V2RuNiSi2 (R3m) was studied in DFT-PBE (remark: doubtful: the gap is so narrow that the bands may be crossed or inverted), where its calculated minimum vertical band gap equals 0.124 eV.